DFT results

Calculations on the reaction Si-N + HCl → Si-Cl + H-N of one molecule with one Si-N bond in Si40O40N18C10H14 model of amorphous SiOCN with 11 at.% hydrogen (N bound to 3 Si is displaced from Si with 2 O and 2 N ligands, at a single representative 1.72 Å bond forming Si–N–Si angles of 122° and 127°) with r2SCAN+rVV10 (remark: the glass is a bond-switching model; the attacked bond doesn't fully break) yield a theoretical gap of the cell at Γ (at the transition state) of 3.77 eV and a theoretical gap of the cell at Γ (in the product) of 3.85 eV.
Calculations on the reaction Si-O + NH3 → Si-NH2 + H-O of one molecule with one Si-O bond in Si30C10O55H30 model of organosilicate glass (SiCOH) with a methyl-to-silicon ratio of 1:3 (one bond selected for low ETS, r = 1.63 Å, CN(attacked Si) = 4 O, CN(leaving O) = 2 Si, θ(Si–O–Si) = 126°) with r2SCAN+rVV10 (remark: the glass is a bond-switching model) yield a theoretical gap of the cell at Γ (before the molecule comes) of 6.27 eV, a theoretical gap of the cell at Γ (with the molecule beside it, before it reacts) of 4.93 eV, a theoretical gap of the cell at Γ (at the transition state) of 5.53 eV and a theoretical gap of the cell at Γ (in the product) of 5.95 eV.
With PBE0-D3(BJ) on r2SCAN+rVV10 geometries, we obtain for the reaction Si-C + H2S → Si-SH + H-C of one molecule with one Si-C bond in hydrogenated amorphous silicon carbonitride (SiCN:H) with 39% H (modelled as Si36N22C28H54) (at one 1.92 Å bond picked for a low transition state, with the attacked Si bonded to 2 N and 2 C, and the leaving C to 1 H and 3 Si at angles of 93°, 102° and 146° to the bond) (remark: the glass is a bond-switching model; a higher saddle may lie on the way) a theoretical gap of the cell at Γ (at the transition state) of 4.28 eV.
Calculations on the reaction Si-CH3 + H2 → Si-H + CH4 of one molecule with one Si-CH3 bond in porous low-k organosilicate glass (SiCOH) with two methyl groups per three Si atoms (simulated as Si27C18O45H54) (attack on Si bonded to 3 O and 1 C, cleaving one 1.84 Å bond to C that carries 3 H and 1 Si, at 109°, 111° and 112° to that bond, site chosen for low TS energy) with PBE0-D3(BJ) on r2SCAN+rVV10 geometries (remark: the glass is a bond-switching model) yield a theoretical gap of the cell at Γ (before the molecule comes) of 7.70 eV, a theoretical gap of the cell at Γ (with the molecule beside it, before it reacts) of 7.74 eV, a theoretical gap of the cell at Γ (at the transition state) of 6.16 eV and a theoretical gap of the cell at Γ (in the product) of 7.75 eV.
With PBE0-D3(BJ) on r2SCAN+rVV10 geometries, we obtain for the reaction Ta-O + H2 → Ta-H + H-O of one molecule with one Ta-O bond in Ta2O5 in non-crystalline form (a single typical 1.95 Å bond between the attacked Ta (bound to 6 O) and the leaving O (bound to 2 Ta, bond angle 145°)) (remark: a learned potential made the glass; reducing the cations instead may be far more favourable; the attacked bond doesn't fully break; a higher saddle may lie on the way; the search may have missed a lower form) a theoretical gap of the cell at Γ (at the transition state) of 4.78 eV.
Calculations on the reaction Si-N + H2O → Si-OH + H-N of one molecule with one Si-N bond in amorphous hydrogenated silicon carbonitride (a-SiCN:H) containing 21 at.% hydrogen (Si46N32C26H28 model) (at one 1.79 Å bond picked for a low transition state and for a low product, with the attacked Si bonded to 1 H and 3 N, and the leaving N to 3 Si at angles of 89° and 120° to the bond) with PBE0-D3(BJ) on r2SCAN+rVV10 geometries (remark: the glass is a bond-switching model; this glass's gap and easiest reactions may be those of defects) yield a theoretical gap of the cell at Γ (before the molecule comes) of 3.19 eV, a theoretical gap of the cell at Γ (with the molecule beside it, before it reacts) of 3.21 eV and a theoretical gap of the cell at Γ (in the product) of 3.30 eV.
With PBE0-D3(BJ) on r2SCAN+rVV10 geometries, we obtain for the reaction Al-O + H2S → Al-SH + H-O of one molecule with one Al-O bond in Al2O3 in non-crystalline form (one site selected for a low-lying transition state and product, d(Al–O) = 1.88 Å, ∠Al–O–Al = 94° and 131° involving this bond, attacked Al with 5 O neighbors, leaving O with 3 Al) (remark: a learned potential made the glass; the attacked bond doesn't fully break) a theoretical gap of the cell at Γ (in the product) of 6.03 eV.
With r2SCAN+rVV10, we obtain for the reaction Al-O + HF → Al-F + H-O of one molecule with one Al-O bond in Zr2Al2O7 in non-crystalline form (attack on the Al of one AlO4 unit, at a 1.76 Å bond selected for a low-lying product, leaving O shared by 3 Al at 116° and 141° to that bond) (remark: a learned potential made the glass; the molecule splits at another bond first; the attacked bond doesn't fully break) a theoretical gap of the cell at Γ (in the product) of 4.18 eV.
With PBE0-D3(BJ) on r2SCAN+rVV10 geometries, we obtain for the reaction Al-N + HCl → Al-Cl + H-N of one molecule with one Al-N bond in amorphous AlN (at one 1.92 Å bond picked as typical, with the attacked Al bonded to 4 N, and the leaving N to 4 Al at angles of 102°, 106° and 124° to the bond) (remark: a learned potential made the glass) a theoretical gap of the cell at Γ (before the molecule comes) of 4.45 eV.
With PBE0-D3(BJ) on r2SCAN+rVV10 geometries, we obtain for the reaction Si-O + H2O → Si-OH + H-O of one molecule with one Si-O bond in densified amorphous SiO2 (at one 1.63 Å bond picked as typical, with the attacked Si bonded to 4 O, and the leaving O to 2 Si at an angle of 131° to the bond) (remark: the glass is a bond-switching model; the attacked bond doesn't fully break) a theoretical gap of the cell at Γ (at the transition state) of 8.05 eV and a theoretical gap of the cell at Γ (in the product) of 7.75 eV.
Calculations on the reaction Ta-N + HF → Ta-F + H-N of one molecule with one Ta-N bond in Ta3N5 in non-crystalline form (one representative bond, d(Ta–N) = 1.91 Å, forming ∠Ta–N–Ta = 118° and 127°, attacked Ta bound to 5 N, leaving N to 3 Ta) with PBE0-D3(BJ) on r2SCAN+rVV10 geometries (remark: a learned potential made the glass) yield a theoretical gap of the cell at Γ (before the molecule comes) of 3.08 eV.
Calculations on the reaction Si-N + H2S → Si-SH + H-N of one molecule with one Si-N bond in Si3N4 in non-crystalline form (one site selected for a low-lying transition state and product, d(Si–N) = 1.65 Å, ∠Si–N–Si = 118° and 132° involving this bond, attacked Si with 4 N neighbors, leaving N with 3 Si) with PBE0-D3(BJ) on r2SCAN+rVV10 geometries (remark: a learned potential made the glass; the molecule splits at another bond first; the attacked bond doesn't fully break) yield a theoretical gap of the cell at Γ (in the product) of 4.80 eV.
With PBE0-D3(BJ) on r2SCAN+rVV10 geometries, we obtain for the reaction Si-O + H2O → Si-OH + H-O of one molecule with one Si-O bond in amorphous HfSiO4 (at one 1.59 Å bond picked for a low transition state, with the attacked Si bonded to 4 O, and the leaving O to 1 Si and 1 Hf at an angle of 117° to the bond) (remark: a learned potential made the glass) a theoretical gap of the cell at Γ (before the molecule comes) of 6.72 eV and a theoretical gap of the cell at Γ (with the molecule beside it, before it reacts) of 6.81 eV.
Calculations on the reaction Ti-O + NH3 → Ti-NH2 + H-O of one molecule with one Ti-O bond in TiO2 in non-crystalline form (one representative bond, d(Ti–O) = 1.92 Å, forming ∠Ti–O–Ti = 97° and 155°, attacked Ti bound to 6 O, leaving O to 3 Ti) with PBE0-D3(BJ) on r2SCAN+rVV10 geometries (remark: a learned potential made the glass) yield a theoretical gap of the cell at Γ (before the molecule comes) of 4.96 eV and a theoretical gap of the cell at Γ (with the molecule beside it, before it reacts) of 4.72 eV.
With r2SCAN+rVV10, we obtain for the reaction Si-F + HBr → Si-Br + HF of one molecule with one Si-F bond in fluorosilicate glass (SiOF) with 7% F (modelled as Si36F8O68) (at one 1.58 Å bond picked as typical, with the attacked Si bonded to F at 1.58, O at 1.60, O at 1.62 and O at 1.62 Å, and the leaving F to 1 Si) (remark: the glass is a bond-switching model) a theoretical gap of the cell at Γ (before the molecule comes) of 6.39 eV, a theoretical gap of the cell at Γ (with the molecule beside it, before it reacts) of 5.50 eV, a theoretical gap of the cell at Γ (at the transition state) of 5.67 eV and a theoretical gap of the cell at Γ (in the product) of 5.78 eV.
Calculations on the reaction Hf-O + HBr → Hf-Br + H-O of one molecule with one Hf-O bond in amorphous HfO2 (at one 2.08 Å bond picked for a low product, with the attacked Hf bonded to 6 O, and the leaving O to 3 Hf at angles of 111° and 139° to the bond) with PBE0-D3(BJ) on r2SCAN+rVV10 geometries (remark: a learned potential made the glass) yield a theoretical gap of the cell at Γ (before the molecule comes) of 6.44 eV.
With PBE0-D3(BJ) on r2SCAN+rVV10 geometries, we obtain for the reaction Si-O + NH3 → Si-NH2 + H-O of one molecule with one Si-O bond in organosilicate glass (SiCOH) with CH2 as a quarter of its bridges (modelled as Si32C16O48H32) (at one 1.62 Å bond picked as typical, with the attacked Si bonded to 4 O, and the leaving O to 2 Si at an angle of 144° to the bond) (remark: the glass is a bond-switching model) a theoretical gap of the cell at Γ (before the molecule comes) of 7.01 eV, a theoretical gap of the cell at Γ (with the molecule beside it, before it reacts) of 6.80 eV, a theoretical gap of the cell at Γ (at the transition state) of 6.95 eV and a theoretical gap of the cell at Γ (in the product) of 6.83 eV.
With PBE0-D3(BJ) on r2SCAN+rVV10 geometries, we obtain for the reaction Si-H + H2O → Si-OH + H2 of one molecule with one Si-H bond in amorphous hydrogenated silicon with 10 at.% hydrogen content (simulated as H12Si108) (at one 1.5 Å bond picked for a low product, with the attacked Si bonded to 1 H and 3 Si, and the leaving H to 1 Si) (remark: a learned potential made the glass) a theoretical gap of the cell at Γ (before the molecule comes) of 2.23 eV, a theoretical gap of the cell at Γ (with the molecule beside it, before it reacts) of 2.23 eV, a theoretical gap of the cell at Γ (at the transition state) of 2.25 eV and a theoretical gap of the cell at Γ (in the product) of 2.23 eV.
Calculations on the reaction Si-O + H2O → Si-OH + H-O of one molecule with one Si-O bond in amorphous SiO2 with one OH group to six Si (modelled as Si36O75H6) (at one 1.62 Å bond picked for a low product, with the attacked Si bonded to 4 O, and the leaving O to 2 Si at an angle of 152° to the bond) with PBE0-D3(BJ) on r2SCAN+rVV10 geometries (remark: the glass is a bond-switching model) yield a theoretical gap of the cell at Γ (before the molecule comes) of 8.32 eV, a theoretical gap of the cell at Γ (with the molecule beside it, before it reacts) of 8.11 eV, a theoretical gap of the cell at Γ (at the transition state) of 7.95 eV and a theoretical gap of the cell at Γ (in the product) of 8.22 eV.
Calculations on the reaction B-O + H2 → B-H + H-O of one molecule with one B-O bond in amorphous Si28B6P4O75 (BPSG, 3 B : 2 P : 14 Si) (one representative 1.35 Å B–O bond in a 149° B–O–Si linkage, with 3 O ligands on the attacked B and 1 B and 1 Si on the leaving O) with PBE0-D3(BJ) on r2SCAN+rVV10 geometries (remark: the glass is a bond-switching model) yield a theoretical gap of the cell at Γ (before the molecule comes) of 7.73 eV and a theoretical gap of the cell at Γ (with the molecule beside it, before it reacts) of 7.82 eV.
With PBE0-D3(BJ) on r2SCAN+rVV10 geometries, we obtain for the reaction Si-O + H2O → Si-OH + H-O of one molecule with one Si-O bond in La2Si2O7 in non-crystalline form (at a representative 1.59 Å Si–O bond, with the attacked Si coordinated by 4 O, and the leaving O by 1 Si and 2 La at 95° and 119° to that bond) (remark: a learned potential made the glass) a theoretical gap of the cell at Γ (before the molecule comes) of 6.59 eV and a theoretical gap of the cell at Γ (with the molecule beside it, before it reacts) of 6.77 eV.
Calculations on the reaction B-N + NH3 → B-NH2 + H-N of one molecule with one B-N bond in amorphous sp²-bonded BN (at one 1.46 Å bond picked as typical, with the attacked B bonded to 3 N, and the leaving N to 3 B at angles of 106° and 128° to the bond) with PBE0-D3(BJ) on r2SCAN+rVV10 geometries (remark: the glass is a bond-switching model; the highest of 2 saddles) yield a theoretical gap of the cell at Γ (at the transition state) of 4.04 eV.
Calculations on the reaction Si-O + HF → Si-F + H-O of one molecule with one Si-O bond in hydrogen-free a-SiOC containing 9 at.% carbon (Si42C10O64 cell) (one bond selected for low ETS, r = 1.67 Å, CN(attacked Si) = 4 O, CN(leaving O) = 2 Si, θ(Si–O–Si) = 133°) with r2SCAN+rVV10 (remark: the glass is a bond-switching model) yield a theoretical gap of the cell at Γ (before the molecule comes) of 5.06 eV, a theoretical gap of the cell at Γ (with the molecule beside it, before it reacts) of 5.07 eV, a theoretical gap of the cell at Γ (at the transition state) of 5.06 eV and a theoretical gap of the cell at Γ (in the product) of 5.15 eV.
Calculations on the reaction Si-O + H2O → Si-OH + H-O of one molecule with one Si-O bond in ZrSiO4 in non-crystalline form (local geometry of one site picked for a low-energy final state: 1.62 Å bond from the attacked Si (4 O ligands) to the leaving O (bound to 1 Si and 2 Zr, angles to the bond 90° and 171°)) with PBE0-D3(BJ) on r2SCAN+rVV10 geometries (remark: a learned potential made the glass) yield a theoretical gap of the cell at Γ (before the molecule comes) of 6.26 eV and a theoretical gap of the cell at Γ (with the molecule beside it, before it reacts) of 6.28 eV.
With PBE0-D3(BJ) on r2SCAN+rVV10 geometries, we obtain for the reaction Si-N + HF → Si-F + H-N of one molecule with one Si-N bond in hydrogenated silicon nitride glass (SiN:H, H atomic fraction 20%) represented by Si44N62H26 (at one 1.79 Å bond picked for a low transition state, with the attacked Si bonded to 1 H and 3 N, and the leaving N to 1 H and 2 Si at angles of 109° and 136° to the bond) (remark: the glass is a bond-switching model; the molecule falls apart with no barrier) a theoretical gap of the cell at Γ (in the product) of 5.99 eV.
Calculations on the reaction Si-C + HF → Si-F + H-C of one molecule with one Si-C bond in amorphous SiBCN with 8% H (modelled as Si28B24N54C8H10) (at one 1.9 Å bond picked as typical, with the attacked Si bonded to 3 N and 1 C, and the leaving C to 2 B and 2 Si at angles of 99°, 107° and 119° to the bond) with r2SCAN+rVV10 (remark: the glass is a bond-switching model; this glass's gap and easiest reactions may be those of defects) yield a theoretical gap of the cell at Γ (before the molecule comes) of 2.67 eV.
With PBE0-D3(BJ) on r2SCAN+rVV10 geometries, we obtain for the reaction Si-CH3 + HF → Si-F + CH4 of one molecule with one Si-CH3 bond in amorphous carbon-doped silicon oxide (SiCOH) with a methyl/Si molar ratio of unity (represented by Si22C22O33H66) (attack on Si bonded to 2 O and 2 C, cleaving one 1.86 Å bond to C that carries 3 H and 1 Si, at 110°, 111° and 112° to that bond, site chosen for low TS energy) (remark: the glass is a bond-switching model) a theoretical gap of the cell at Γ (before the molecule comes) of 7.65 eV, a theoretical gap of the cell at Γ (with the molecule beside it, before it reacts) of 7.93 eV, a theoretical gap of the cell at Γ (at the transition state) of 7.93 eV and a theoretical gap of the cell at Γ (in the product) of 7.96 eV.
Calculations on the reaction Si-N + H2O → Si-OH + H-N of one molecule with one Si-N bond in Hf2Si2O5N2 in non-crystalline form (N bound to 3 Si is displaced from Si with 2 O and 2 N ligands, at a single representative 1.7 Å bond forming Si–N–Si angles of 122° and 123°) with PBE0-D3(BJ) on r2SCAN+rVV10 geometries (remark: a learned potential made the glass; the highest of 2 saddles; the attacked bond doesn't fully break; a higher saddle may lie on the way) yield a theoretical gap of the cell at Γ (at the transition state) of 4.87 eV.
Calculations on the reaction Si-O + HF → Si-F + H-O of one molecule with one Si-O bond in Si2N2O in non-crystalline form (scissile bond of 1.62 Å chosen to give a low-energy transition structure, attacked Si center bearing 2 O and 2 N, departing O 2-fold coordinated by Si with a bond angle of 94°) with PBE0-D3(BJ) on r2SCAN+rVV10 geometries (remark: a learned potential made the glass) yield a theoretical gap of the cell at Γ (before the molecule comes) of 5.38 eV.
With PBE0-D3(BJ) on r2SCAN+rVV10 geometries, we obtain for the reaction Si-O + HCl → Si-Cl + H-O of one molecule with one Si-O bond in phosphosilicate glass with one P to eight Si (modelled as Si32P4O74) (at one 1.63 Å bond picked as typical, with the attacked Si bonded to 4 O, and the leaving O to 2 Si at an angle of 156° to the bond) (remark: the glass is a bond-switching model) a theoretical gap of the cell at Γ (before the molecule comes) of 7.85 eV, a theoretical gap of the cell at Γ (with the molecule beside it, before it reacts) of 7.85 eV and a theoretical gap of the cell at Γ (in the product) of 7.83 eV.
With PBE0-D3(BJ) on r2SCAN+rVV10 geometries, we obtain for the reaction Si-CH3 + HF → Si-F + CH4 of one molecule with one Si-CH3 bond in hydrogenated amorphous silicon carbide (SiC:H) with 42% H (modelled as Si40C44H60) (at one 1.88 Å bond picked as typical, with the attacked Si bonded to 1 H and 3 C, and the leaving C to 3 H and 1 Si at angles of 109°, 111° and 115° to the bond) (remark: the glass is a bond-switching model) a theoretical gap of the cell at Γ (before the molecule comes) of 4.47 eV, a theoretical gap of the cell at Γ (with the molecule beside it, before it reacts) of 4.49 eV, a theoretical gap of the cell at Γ (at the transition state) of 4.13 eV and a theoretical gap of the cell at Γ (in the product) of 4.44 eV.
With PBE0-D3(BJ) on r2SCAN+rVV10 geometries, we obtain for the reaction Sr-O + H2O → Sr-OH + H-O of one molecule with one Sr-O bond in SrTiO3 in non-crystalline form (attack at Sr in 7-fold O coordination, breaking a typical 2.59 Å bond to O, which has 1 Ti and 3 Sr nearest neighbors and bond angles of 89°, 97° and 110° with that bond) (remark: a learned potential made the glass) a theoretical gap of the cell at Γ (before the molecule comes) of 5.50 eV and a theoretical gap of the cell at Γ (with the molecule beside it, before it reacts) of 5.47 eV.